Calculated properties

Calculations on wurtzite Al0.83Sc0.17N with Gd on 12.5% of the cation sites (stress-free, one quasi-random Al34Sc8Gd6N48 cell) with DFT (PBEsol) (remark: the same calculation in r2SCAN+rVV10 missed its lab check) yield an optical permittivity perpendicular to c of 5.51 and an optical permittivity along c of 5.76.
With r2SCAN+rVV10, we obtain for the ligand transfer F* + GeCl4 → Cl* + GeFCl3, which hands Cl to a top Ga atom (originally bonded to 3 F and 2 O) on fluorinated β-phase Ga2O3(010) with 11.6 F per square nanometre (1.37 nm² slab cell) (remark: the surface is metastable, as it has a lower form) a Cl-Ga distance at the transition state (a bond that the reaction forms) of 2.31 Å, a Ge-F distance at the transition state (a bond that the reaction forms) of 1.92 Å, a Ge-Cl distance at the transition state (a bond that the reaction breaks) of 2.53 Å and a lower bound on the transition state's imaginary frequency of 29 cm-1.
Calculations on interstitial fluorine in amorphous indium gallium oxide (In:Ga = 1:1) (Q = -1, fluoride ion, CN = 2, r(Ga–F) = 1.96/1.96 Å) with DFT (r2SCAN) (remark: a learned potential made the glass) yield a highest harmonic wavenumber of the defect's atoms, with the host held of 464 cm-1 and a Bader charge of that F of -0.81 e.
Calculations on the cleavage of the Ge–O bond by HCl in water for the GeCl3-OGeH3 cluster model of GeO2 (3 extra explicit H2O, [preassociated etchant] = 1 M, associative mechanism) with LC-ωPBE-D3(BJ)/SMD//B3LYP-D4 (remark: this method missed its lab check) yield a Gibbs energy of the reactant complex relative to the separated reactants (25 °C) of 27.5 kJ/mol, a Gibbs energy of the first transition state relative to the separated reactants (Ge-Cl forms, 25 °C) of 45.6 kJ/mol, a Gibbs energy of the first intermediate relative to the separated reactants (adduct, 25 °C) of 40.3 kJ/mol, a Gibbs energy of the second transition state relative to the separated reactants (H transfer, 25 °C) of 44.6 kJ/mol, a Gibbs energy of the second intermediate relative to the separated reactants (adduct, 25 °C) of 44.1 kJ/mol and a Gibbs energy of the third transition state relative to the separated reactants (Ge-O breaks, 25 °C) of 55.8 kJ/mol.
Calculations on AlMe3 adsorbed on α-cristobalite SiO2(101) with 4.9 OCH3 per nm² (coverage 0.61 per nm², reacted: split into AlC2H6 (on O) and C2H6 (with CH3 from the surface, unbound), 1 Al-C bond opened) with rev-vdW-DF2//r2SCAN+rVV10 (remark: not checked against measurements; counts from the monomer, though the vapour can be largely dimers; other products may be lower) yield a reactive adsorption energy from the gas (negative if exothermic) of -3.00 eV.
With r2SCAN+rVV10, we obtain for the band of the rock of OH2 bonded to Zn (mixed with the wag of OH2 bonded to Zn; bend of OH bonded to three Zn; 4 modes per cell) on hydroxylated w-ZnO(10-10) with terminal OH, bridging OH and H2O coverages of 3.0, 3.0 and 3.0 nm⁻² respectively (1.3 nm² per periodic cell) a share of the named motion in the band of 59 %.
With ωB97M-V//ωB97X-D3(BJ), we obtain for gaseous Ni(O2CH) (name: (formato)nickel) (remark: a ground state's spin is unsure) a Ni 4s share of the extra electron's orbital in the relaxed anion of 72 %, a O 2p share of the extra electron's orbital in the relaxed anion of 6 %, a share of the extra electron's orbital in the relaxed anion that lies outside the free atoms' occupied shells of 18 % and a root-mean-square radius of the extra electron's orbital in the relaxed anion of 2.1 Å.
With LAK on r2SCAN geometries, we obtain for an O atom (bonded to 1 In and 3 Zn; 3.56 Å from the defect) at interstitial H (charge -1; as H on metal; nearest metals Zn at 1.6 Å, In at 1.9 Å, Zn at 2.4 Å, Zn at 2.7 Å and In at 2.8 Å) in amorphous indium zinc oxide with an atomic In:Zn ratio of 1:1 (remark: such values missed their lab check; a learned potential made the glass; usually not the lowest form at this charge) a quadrupole coupling C_Q of ¹⁷O of 3.08 MHz.
With scalar-relativistic MP2, we obtain for the isolated neutral He–Ne diatomic system (lowest electronic state found, head-on collision, vs. center-of-mass energy) (remark: the same calculation in r2SCAN missed its lab check on noble gases' repulsion below 80 eV) a distance of closest approach (at 1000 eV) of 0.139 Å and a distance of closest approach (at 3000 eV) of 0.0653 Å.
With DFT (r2SCAN), we obtain for LiTaO3 in R3c (LiNbO3-type structure, in shear on (0001) along [-1100], other stresses relaxed) (remark: past the first instability in r2SCAN) a lowest phonon frequency (over a small supercell's wavevectors without the translations, negative if imaginary, at 17.5% shear strain) of 2.34 THz.
With RPBE//rev-vdW-DF2, we obtain for O2 adsorbed on Ru(0001) precovered with 2.0 tmm per nm² (1.02 nm² cell, tmm: trimethylenemethane) (remark: the same calculation in rev-vdW-DF2 missed its lab check on clean surfaces; an adsorbed state may be short-lived; it may split as it lands) an adsorption energy (negative if bound) of -1.51 eV.
With CCSD(T)//ωB97X-D3(BJ), we obtain for the gas-phase dissociation RuH2Cl → RuHCl + H (remark: not checked against measurements; a species has a lower, rearranged form; a ground state's spin is unsure) a bond dissociation energy at 0 K of 2.49 eV.